{"formula": "o-HfO2", "sg": "Pca2_1, No. 29", "xc": "LDA", "remark": "doubtful: it includes the strain energy of another functional's geometry", "energy per atom referenced to the P21/c structure [meV atom⁻¹]": 17.51}